First-principles data

monoclinic SrIn₂(P₂S₆)₂ (#3) by r2SCAN+rVV10 → ΔEf -0.66 eV per atom
CsBeSiH5 (C2/m) by r2SCAN → ΔEf -0.20 eV per atom
HfNI (Pmmn) by optB86b-vdW → ΔEf -1.53 eV per atom
monoclinic ordered NiGe₀.₅Si₀.₅ (#14) by r2SCAN → ΔEf -0.37 eV per atom
Co3Ga2Sb (P4/nmm) by r2SCAN → ΔEf 0.01 eV per atom
cubic Y₄BiSb₃ (#221) by r2SCAN → ΔEf -1.33 eV per atom
monoclinic Dy₂Ru₂Sn (#15) by r2SCAN → ΔEf -0.56 eV per atom
cubic TiNb₃O₄ (#223) by r2SCAN → ΔEf -2.37 eV per atom
CuMgPS4 (I-4) by r2SCAN → ΔEf -0.71 eV per atom
cubic Lu₂Ni₂O₇ (#227) by r2SCAN+U → ΔEf -2.22 eV per atom
monoclinic Ga₇RhO₁₁F₂ (#12) by r2SCAN+rVV10 → ΔEf -2.06 eV per atom
orthorhombic SiC (#62) by r2SCAN → ΔEf -0.27 eV per atom [observed: SiC (β, cubic, F-43m): formation enthalpy = -65.3 kJ/mol (298 K)]
tetragonal Co₂Ni₅Si (#123) by r2SCAN → ΔEf -0.20 eV per atom
ScAg3Hg4 (Im-3m) by r2SCAN → ΔEf -0.03 eV per atom
tetragonal Cu₂Mg₇O₉ (#139) by HSE06 → ΔEf -2.29 eV per atom
triclinic AgGa₅Se₈ (#1) by r2SCAN+rVV10 → ΔEf -0.63 eV per atom
monoclinic OsRh₇Ge₄ (#6) by r2SCAN → ΔEf -0.35 eV per atom
NaBi7Sc8(BO3)16 (R-3) by r2SCANh → ΔEf -2.61 eV per atom
LiAsTeO6 (R3) by r2SCAN+rVV10 → ΔEf -1.42 eV per atom
ThMnCo4 (F-43m) by r2SCAN → ΔEf -0.06 eV per atom
PbHg2Sc3Hf3N5 (R3m) by PBEsol → ΔEf -1.44 eV per atom
monoclinic Ca₄BiI₅ (#12) by r2SCAN+rVV10 → ΔEf -1.67 eV per atom
tetragonal Ba₂V₂O₅ (#123) by r2SCAN → ΔEf -2.77 eV per atom
monoclinic Rb₈Zn₄Ge₄O₁₅(O₂) (#4) by r2SCAN → ΔEf -1.77 eV per atom